Computed values

Crystal  Symmetry  System  lab value  Functional  Result
orthorhombic ZrMnGe  No. 62  -  -  GGA-PBE  mass density 7.28 g cm⁻³; decomposition energy ΔE$_d$ (compound minus competing phases) -37 meV atom⁻¹; cohesive energy per atom 5.19 eV per atom; electronic density of states at the Fermi level N(E$_F$) 0.36 per eV per atom
Li2PbCl6  P-31c  -  -  r2SCAN+rVV10  mass density 3.58 g cm⁻³; decomposition energy ΔE$_d$ (compound minus competing phases) 42 meV atom⁻¹; cohesive energy per atom 3.02 eV per atom
LiCr2VO6  R3  -  -  GGA-PBE  mass density 4.43 g cm⁻³; decomposition energy ΔE$_d$ (compound minus competing phases) 66 meV atom⁻¹; cohesive energy per atom 5.51 eV per atom
rhombohedral Ac$_3$SnS$_3$  No. 155  -  -  r2SCAN+rVV10  mass density 6.89 g cm⁻³; decomposition energy ΔE$_d$ (compound minus competing phases) 54 meV atom⁻¹; cohesive energy per atom 5.48 eV per atom
hexagonal KHgAs  No. 194  -  -  r2SCAN+rVV10  mass density 6.02 g cm⁻³; decomposition energy ΔE$_d$ (compound minus competing phases) -40 meV atom⁻¹; cohesive energy per atom 2.03 eV per atom; electronic density of states at the Fermi level N(E$_F$) 0.03 per eV per atom
cubic potassium hexachloropalladate(IV) (K$_2$PdCl$_6$)  No. 225  -  -  GGA-PBE  mass density 2.66 g cm⁻³; decomposition energy ΔE$_d$ (compound minus competing phases) -92 meV atom⁻¹; cohesive energy per atom 2.76 eV per atom
TaCoNi  Imma  no spin  -  r²SCAN  mass density 13.26 g cm⁻³; cohesive energy per atom 5.92 eV per atom; electronic density of states at the Fermi level N(E$_F$) 0.727 per eV per atom
trigonal PbB$_2$O$_3$F$_2$  No. 143  -  -  r2SCAN+rVV10  mass density 6.58 g cm⁻³; decomposition energy ΔE$_d$ (compound minus competing phases) 66 meV atom⁻¹; cohesive energy per atom 5.83 eV per atom
tetragonal CdAsP  No. 95  -  -  r2SCAN+rVV10  mass density 5.15 g cm⁻³; decomposition energy ΔE$_d$ (compound minus competing phases) 7 meV atom⁻¹; cohesive energy per atom 2.79 eV per atom
tetragonal magnesium thioaluminate (MgAl$_2$S$_4$)  No. 82  -  -  r²SCAN  mass density 2.21 g cm⁻³; decomposition energy ΔE$_d$ (compound minus competing phases) 6 meV atom⁻¹; cohesive energy per atom 4.35 eV per atom
double perovskite La$_2$CoIrO$_6$  -  -  -  PBE+U  mass density 8.07 g cm⁻³; electronic density of states at the Fermi level N(E$_F$) 0.60 per eV per atom
CrTi3N4  Pm-3m  -  -  GGA-PBE  mass density 5.56 g cm⁻³; decomposition energy ΔE$_d$ (compound minus competing phases) 21 meV atom⁻¹; cohesive energy per atom 6.53 eV per atom; electronic density of states at the Fermi level N(E$_F$) 0.40 per eV per atom
orthorhombic aluminum tetraoxycarbide (Al$_4$CO$_4$)  No. 36  -  -  GGA-PBE  mass density 2.67 g cm⁻³; decomposition energy ΔE$_d$ (compound minus competing phases) -32 meV atom⁻¹; cohesive energy per atom 6.05 eV per atom
hexagonal SrHgO$_2$  No. 194  -  -  r²SCAN  mass density 6.72 g cm⁻³; cohesive energy per atom 3.77 eV per atom
rhombohedral BaSn$_2$P$_2$  No. 166  -  -  GGA-PBE  mass density 5.11 g cm⁻³; decomposition energy ΔE$_d$ (compound minus competing phases) -15 meV atom⁻¹; cohesive energy per atom 3.57 eV per atom; electronic density of states at the Fermi level N(E$_F$) 0.01 per eV per atom
cubic Fe$_6$BeAs  No. 225  -  -  r²SCAN  mass density 7.44 g cm⁻³; decomposition energy ΔE$_d$ (compound minus competing phases) 61 meV atom⁻¹; cohesive energy per atom 4.35 eV per atom; electronic density of states at the Fermi level N(E$_F$) 0.41 per eV per atom
triclinic YScF$_6$  No. 2  -  -  r²SCAN  mass density 4.24 g cm⁻³; cohesive energy per atom 5.99 eV per atom
LiSn  I41/a  -  -  r²SCAN  mass density 4.53 g cm⁻³; cohesive energy per atom 2.73 eV per atom; electronic density of states at the Fermi level N(E$_F$) 0.135 per eV per atom
orthorhombic CsAlS$_2$  No. 70  -  -  GGA-PBE  mass density 2.85 g cm⁻³; decomposition energy ΔE$_d$ (compound minus competing phases) -127 meV atom⁻¹; cohesive energy per atom 3.92 eV per atom
trigonal K$_2$NiC$_2$  No. 164  -  -  r²SCAN  mass density 2.40 g cm⁻³; decomposition energy ΔE$_d$ (compound minus competing phases) 81 meV atom⁻¹; cohesive energy per atom 4.26 eV per atom
trigonal BaCdO$_2$  No. 152  -  -  r2SCAN+rVV10  mass density 6.06 g cm⁻³; cohesive energy per atom 4.34 eV per atom
monoclinic K$_2$P$_4$O$_{11}$  No. 5  -  -  GGA-PBEsol  mass density 2.26 g cm⁻³
monoclinic LiZn$_2$InSe$_4$  No. 7  -  -  r²SCAN  mass density 4.84 g cm⁻³; decomposition energy ΔE$_d$ (compound minus competing phases) 7 meV atom⁻¹; cohesive energy per atom 3.07 eV per atom
tetragonal CaBeH$_4$  No. 141  -  -  r²SCAN  mass density 1.36 g cm⁻³; decomposition energy ΔE$_d$ (compound minus competing phases) 48 meV atom⁻¹; cohesive energy per atom 2.95 eV per atom
orthorhombic YCrSe$_3$  No. 62  -  -  r²SCAN  mass density 5.69 g cm⁻³; decomposition energy ΔE$_d$ (compound minus competing phases) 44 meV atom⁻¹; cohesive energy per atom 4.51 eV per atom
monoclinic Bi$_2$HgF$_8$  No. 12  -  -  r²SCAN  mass density 8.46 g cm⁻³; decomposition energy ΔE$_d$ (compound minus competing phases) 27 meV atom⁻¹
epsilon-zinc hydroxide  -  -  density = 3.053 g/cm³ (orthorhombic, 298 K)  GGA-PBE  mass density 3.05 g cm⁻³; decomposition energy ΔE$_d$ (compound minus competing phases) -3 meV atom⁻¹; cohesive energy per atom 3.58 eV per atom
orthorhombic CeCrB$_4$  No. 55  -  -  r²SCAN  mass density 6.35 g cm⁻³; decomposition energy ΔE$_d$ (compound minus competing phases) -15 meV atom⁻¹; cohesive energy per atom 5.96 eV per atom; electronic density of states at the Fermi level N(E$_F$) 0.62 per eV per atom
orthorhombic cesium zinc phosphate (CsZnPO$_4$)  No. 33  -  -  r²SCAN  mass density 4.14 g cm⁻³; decomposition energy ΔE$_d$ (compound minus competing phases) -70 meV atom⁻¹; cohesive energy per atom 4.73 eV per atom
tetragonal MgPd$_9$TlPb  No. 107  -  -  r²SCAN  mass density 11.89 g cm⁻³; decomposition energy ΔE$_d$ (compound minus competing phases) 14 meV atom⁻¹; cohesive energy per atom 3.96 eV per atom; electronic density of states at the Fermi level N(E$_F$) 0.70 per eV per atom
cubic Mn$_3$GaB  No. 221  -  -  r²SCAN  mass density 6.24 g cm⁻³; decomposition energy ΔE$_d$ (compound minus competing phases) 151 meV atom⁻¹; cohesive energy per atom 3.89 eV per atom; electronic density of states at the Fermi level N(E$_F$) 0.40 per eV per atom
tetragonal RhPd$_3$Pt$_4$  No. 139  -  -  GGA-PBE  mass density 16.36 g cm⁻³; cohesive energy per atom 4.89 eV per atom; electronic density of states at the Fermi level N(E$_F$) 2.04 per eV per atom